{"formula": "hexagonal MoReS₄", "sg": "P-6m2", "xc": "PBE+D3(BJ)", "formation enthalpy [eV atom⁻¹]": -0.69}